Q: What does r2SCAN+rVV10 give for hexagonal AcN [P6$_3$mc]?
A: The minimum principal piezoelectric strain coefficient for a field along the polar axis is -25.4 pC/N, the max. thickness-shear k² is 29.4 %, the highest e$_{31}$,f of a substrate-clamped film is 1.70 C/m2 and the maximum piezoelectric energy-harvesting FOM (e$_{31}$,f)²/(ε_0ε_r) is 16.7 GPa.